Calculated properties

With PET-MAD, we obtain for the (0001) face of Pb3Pt2 (P63/mmc) a transition-state energy for splitting H2S by a learned potential, which relaxed the structures of -0.15 eV, an adsorption energy of whole H2S by a learned potential, which relaxed the structures of -0.29 eV and an energy of H2S's fragments side by side by a learned potential, which relaxed the structures of -0.65 eV.